Calculated properties

Cr4RuRh (space group No. 216) was studied in DFT-r2SCAN, where its σ_abs/V for a small spherical nanoparticle in water at λ = 400–700 nm equals 7.1 μm²/μm³ and its σ_abs/V for a small spherical nanoparticle in water at λ = 700–1350 nm equals 2.7 μm²/μm³.
Within DFT-r2SCAN, Zr5Sb3As (space group No. 193) is found to have a σ_abs/V for a small spherical nanoparticle in water at λ = 400–700 nm of 17 μm²/μm³ and a σ_abs/V for a small spherical nanoparticle in water at λ = 700–1350 nm of 4.2 μm²/μm³.
Hg (mercury) (space group No. 166) was studied in DFT-r2SCAN, where its σ_abs/V for a small spherical nanoparticle in water at λ = 400–700 nm equals 12 μm²/μm³ and its σ_abs/V for a small spherical nanoparticle in water at λ = 700–1350 nm equals 10 μm²/μm³.
Within DFT-r2SCAN, Y3AgAl8 (space group No. 160) is found to have a σ_abs/V for a small spherical nanoparticle in water at λ = 400–700 nm of 12 μm²/μm³ and a σ_abs/V for a small spherical nanoparticle in water at λ = 700–1350 nm of 4.6 μm²/μm³.
Mg6Pt5Au (space group No. 65) was studied in DFT-r2SCAN, where its σ_abs/V for a small spherical nanoparticle in water at λ = 400–700 nm equals 19 μm²/μm³ and its σ_abs/V for a small spherical nanoparticle in water at λ = 700–1350 nm equals 4.5 μm²/μm³.
Within DFT-r2SCAN, Cu2MgAlS4 (space group No. 121) is found to have a σ_abs/V for a small spherical nanoparticle in water at λ = 400–700 nm of 2.6 μm²/μm³ and a σ_abs/V for a small spherical nanoparticle in water at λ = 700–1350 nm of 14 μm²/μm³.
Within DFT-r2SCAN, Ag3Au4Al (space group No. 123) is found to have a σ_abs/V for a small spherical nanoparticle in water at λ = 400–700 nm of 25 μm²/μm³ and a σ_abs/V for a small spherical nanoparticle in water at λ = 700–1350 nm of 2.2 μm²/μm³.
LaRh2B2N (space group No. 139) was studied in DFT-r2SCAN, where its σ_abs/V for a small spherical nanoparticle in water at λ = 400–700 nm equals 12 μm²/μm³ and its σ_abs/V for a small spherical nanoparticle in water at λ = 700–1350 nm equals 5.3 μm²/μm³.
ScPd14In (space group No. 123) was studied in DFT-r2SCAN, where its σ_abs/V for a small spherical nanoparticle in water at λ = 400–700 nm equals 16 μm²/μm³ and its σ_abs/V for a small spherical nanoparticle in water at λ = 700–1350 nm equals 4.0 μm²/μm³.
SrCu6Ge2 (space group No. 123) was studied in DFT-r2SCAN, where its σ_abs/V for a small spherical nanoparticle in water at λ = 400–700 nm equals 22 μm²/μm³ and its σ_abs/V for a small spherical nanoparticle in water at λ = 700–1350 nm equals 6.1 μm²/μm³.
SrRhPdBi2 (space group No. 11) was studied in r2SCAN+rVV10, where its σ_abs/V for a small spherical nanoparticle in water at λ = 400–700 nm equals 26 μm²/μm³ and its σ_abs/V for a small spherical nanoparticle in water at λ = 700–1350 nm equals 6.3 μm²/μm³.
Within DFT-r2SCAN, La2Rh4PdSb3 (space group No. 115) is found to have a σ_abs/V for a small spherical nanoparticle in water at λ = 400–700 nm of 17 μm²/μm³ and a σ_abs/V for a small spherical nanoparticle in water at λ = 700–1350 nm of 6.1 μm²/μm³.
Within DFT-r2SCAN, LaZn13 (space group No. 226) is found to have a σ_abs/V for a small spherical nanoparticle in water at λ = 400–700 nm of 8.8 μm²/μm³ and a σ_abs/V for a small spherical nanoparticle in water at λ = 700–1350 nm of 3.5 μm²/μm³.
RhZn2Al (space group No. 119) was studied in DFT-r2SCAN, where its σ_abs/V for a small spherical nanoparticle in water at λ = 400–700 nm equals 13 μm²/μm³ and its σ_abs/V for a small spherical nanoparticle in water at λ = 700–1350 nm equals 6.4 μm²/μm³.
Within DFT-r2SCAN, Sr2Zn2Ga (space group No. 15) is found to have a σ_abs/V for a small spherical nanoparticle in water at λ = 400–700 nm of 25 μm²/μm³ and a σ_abs/V for a small spherical nanoparticle in water at λ = 700–1350 nm of 4.6 μm²/μm³.
CaAg3Al3 (space group P21/m) was studied in DFT-r2SCAN, where its σ_abs/V for a small spherical nanoparticle in water at λ = 400–700 nm equals 12 μm²/μm³ and its σ_abs/V for a small spherical nanoparticle in water at λ = 700–1350 nm equals 5.2 μm²/μm³.
Within r2SCAN+rVV10, BaEuCu2Sb2 (space group No. 164) is found to have a σ_abs/V for a small spherical nanoparticle in water at λ = 400–700 nm of 15 μm²/μm³ and a σ_abs/V for a small spherical nanoparticle in water at λ = 700–1350 nm of 1.5 μm²/μm³.
Within DFT-r2SCAN, Ag3Zn7Al (space group No. 156) is found to have a σ_abs/V for a small spherical nanoparticle in water at λ = 400–700 nm of 6.9 μm²/μm³ and a σ_abs/V for a small spherical nanoparticle in water at λ = 700–1350 nm of 2.4 μm²/μm³.
Ti2AuC (space group R-3m) was studied in DFT-r2SCAN, where its σ_abs/V for a small spherical nanoparticle in water at λ = 400–700 nm equals 17 μm²/μm³ and its σ_abs/V for a small spherical nanoparticle in water at λ = 700–1350 nm equals 5.6 μm²/μm³.
CaMgAgZn2 (space group No. 44) was studied in DFT-r2SCAN, where its σ_abs/V for a small spherical nanoparticle in water at λ = 400–700 nm equals 26 μm²/μm³ and its σ_abs/V for a small spherical nanoparticle in water at λ = 700–1350 nm equals 2.5 μm²/μm³.
Within DFT-r2SCAN, FeCo6 (space group No. 139) is found to have a σ_abs/V for a small spherical nanoparticle in water at λ = 400–700 nm of 16 μm²/μm³ and a σ_abs/V for a small spherical nanoparticle in water at λ = 700–1350 nm of 4.8 μm²/μm³.
Within DFT-r2SCAN, Nb2PtAl3 (space group No. 194) is found to have a σ_abs/V for a small spherical nanoparticle in water at λ = 400–700 nm of 13 μm²/μm³ and a σ_abs/V for a small spherical nanoparticle in water at λ = 700–1350 nm of 4.8 μm²/μm³.
Sc2PdZn (space group No. 123) was studied in DFT-r2SCAN, where its σ_abs/V for a small spherical nanoparticle in water at λ = 400–700 nm equals 25 μm²/μm³ and its σ_abs/V for a small spherical nanoparticle in water at λ = 700–1350 nm equals 7.1 μm²/μm³.
Within DFT-r2SCAN, Sm3Ru2Ge2 (space group No. 57) is found to have a σ_abs/V for a small spherical nanoparticle in water at λ = 400–700 nm of 15 μm²/μm³ and a σ_abs/V for a small spherical nanoparticle in water at λ = 700–1350 nm of 4.4 μm²/μm³.
Within DFT-r2SCAN, YZrCu4Si4 (space group P4/mmm) is found to have a σ_abs/V for a small spherical nanoparticle in water at λ = 400–700 nm of 15 μm²/μm³ and a σ_abs/V for a small spherical nanoparticle in water at λ = 700–1350 nm of 4.6 μm²/μm³.
LaNiAl6 (space group No. 123) was studied in DFT-r2SCAN, where its σ_abs/V for a small spherical nanoparticle in water at λ = 400–700 nm equals 11 μm²/μm³ and its σ_abs/V for a small spherical nanoparticle in water at λ = 700–1350 nm equals 4.7 μm²/μm³.
ZrTaGa2 (space group Pnma) was studied in DFT-r2SCAN, where its σ_abs/V for a small spherical nanoparticle in water at λ = 400–700 nm equals 13 μm²/μm³ and its σ_abs/V for a small spherical nanoparticle in water at λ = 700–1350 nm equals 5.0 μm²/μm³.
Th2Hg3Sn3 (space group No. 47) was studied in DFT-r2SCAN, where its σ_abs/V for a small spherical nanoparticle in water at λ = 400–700 nm equals 19 μm²/μm³ and its σ_abs/V for a small spherical nanoparticle in water at λ = 700–1350 nm equals 3.7 μm²/μm³.
CuAu6Al (space group No. 65) was studied in DFT-r2SCAN, where its σ_abs/V for a small spherical nanoparticle in water at λ = 400–700 nm equals 26 μm²/μm³ and its σ_abs/V for a small spherical nanoparticle in water at λ = 700–1350 nm equals 2.1 μm²/μm³.
Within DFT-r2SCAN, CaNi2Cu10 (space group No. 69) is found to have a σ_abs/V for a small spherical nanoparticle in water at λ = 400–700 nm of 20 μm²/μm³ and a σ_abs/V for a small spherical nanoparticle in water at λ = 700–1350 nm of 4.3 μm²/μm³.
NbMnCo4 (space group F-43m) was studied in DFT-r2SCAN, where its σ_abs/V for a small spherical nanoparticle in water at λ = 400–700 nm equals 11 μm²/μm³ and its σ_abs/V for a small spherical nanoparticle in water at λ = 700–1350 nm equals 3.9 μm²/μm³.
LaTaIr (space group No. 129) was studied in DFT-r2SCAN, where its σ_abs/V for a small spherical nanoparticle in water at λ = 400–700 nm equals 14 μm²/μm³ and its σ_abs/V for a small spherical nanoparticle in water at λ = 700–1350 nm equals 6.2 μm²/μm³.